At the DFT (LDA) level, 4H-zinc sulfide ((0001) plane strained biaxially by +0.8%) shows an energy relative to the unstrained cell of 1.285 meV/atom and a mean in-plane stress, positive in tension of 1.350 GPa. According to rev-vdW-DF2, cubic potassium bismuthide (uniaxial strain ε = +2% along [110]) has an energy relative to the unstrained cell of 0.758 meV/atom and a uniaxial stress, positive in tension of 0.297 GPa. According to PBE+D3(BJ), FeTaP2I2 in P-6m2, #187 ((0001) plane strained biaxially by +0.8%) (remark: doubtful) has an energy relative to the unstrained cell of 1.390 meV/atom. At the DFT-PBE level, Hf2ZrNbO8 in P-4m2, #115 (uniaxial strain ε = +0.75% along [110]) shows an energy relative to the unstrained cell of 0.691 meV/atom and a uniaxial stress, positive in tension of 2.857 GPa. According to MACE-MPA-0 (machine-learned potential), Ni4GeSi3 in Pm (+0.75% uniaxial strain along [001]) has an energy relative to the unstrained cell of 0.266 meV/atom and a uniaxial stress, positive in tension of 0.925 GPa. According to MACE-MPA-0 (machine-learned potential), MoCrSi2 in P2_1, #4 (ε_biax = -2.4% in the (001) plane, all other strains zero) has an energy relative to the unstrained cell of 23.06 meV/atom and a mean in-plane stress, positive in tension of -11.60 GPa. According to PET-OMat-S (machine-learned potential), RuCoNiSi6 in P3m1, #156 (ε_biax = +1.5% in the (0001) plane, all other strains zero) has an energy relative to the unstrained cell of 5.845 meV/atom and a mean in-plane stress, positive in tension of 4.501 GPa. According to MACE-MPA-0 (machine-learned potential), ScPb2SbO6 in P4/mmm, #123 ((100) plane strained biaxially by +1.2%) has an energy relative to the unstrained cell of 3.201 meV/atom and a mean in-plane stress, positive in tension of 3.028 GPa. At the PET-OMAD-S (machine-learned potential) level, Ti5CN4 in R-3m, #166 ((0001) plane strained biaxially by +2%) shows an energy relative to the unstrained cell of 11.47 meV/atom and a mean in-plane stress, positive in tension of 9.385 GPa. At the DFT (LDA) level, Ga2AlAs2Sb in Imm2, #44 (uniaxial strain ε = -2.25% along [100]) shows an energy relative to the unstrained cell of 4.252 meV/atom and a uniaxial stress, positive in tension of -2.485 GPa. According to SevenNet-l3i5 (machine-learned potential), In2NAs in R3m (+0.5% biaxial strain in the (11-20) plane) has an energy relative to the unstrained cell of 0.340 meV/atom and a mean in-plane stress, positive in tension of 0.505 GPa. At the DFT-PBEsol level, ordered Sn0.25Si0.75O2 in P2/m, #10 (sheared by +1.8% between the [010] and [100] axes) shows an energy relative to the unstrained cell of 1.499 meV/atom and a shear stress of 3.001 GPa. At the CHGNet 0.3.0 (machine-learned potential) level, MnFe4 in I4/mmm, #139 ((001) plane strained biaxially by -2%) shows an energy relative to the unstrained cell of 0.670 meV/atom and a mean in-plane stress, positive in tension of -1.256 GPa. According to MACE-MPA-0 (machine-learned potential), TiV2RuO6 in R3, #146 ((0001) plane strained biaxially by +1%) has an energy relative to the unstrained cell of 1.544 meV/atom and a mean in-plane stress, positive in tension of 2.318 GPa. According to PET-OMAD-S (machine-learned potential), ordered Hf0.5Zr0.5N in P-6m2, #187 (ε_biax = +2.4% in the (0001) plane, all other strains zero) has an energy relative to the unstrained cell of 23.18 meV/atom and a mean in-plane stress, positive in tension of 12.73 GPa. At the PET-MAD-S 1.6+D3(BJ) (machine-learned potential) level, Sr2GaSbO6 in Fm-3m (+2% biaxial strain in the (110) plane) shows an energy relative to the unstrained cell of 10.23 meV/atom and a mean in-plane stress, positive in tension of 6.521 GPa.